Calculated properties

Calculations on Li2TaAsO6 [#148] with revTPSS yield a hole conductivity effective mass (directional harmonic mean) of 2.093 m₀.